Formula, Space group, Case, Functional, Remark, Result
Sb2STe2, C2/m, "(010) surface, 4.1 Å film", PBE, "doubtful: the cells may differ in a second way, such as a distortion that only some of them made, so their differences needn't come from the stated change", CBM depth below vacuum 3.66 eV
Co2Sb, P4/nmm, -, PBEsol, -, elastic constant C13 115.8 GPa; elastic constant C33 272.0 GPa; elastic constant C44 48.12 GPa; highest spin moment of any atom 0.951 μ_B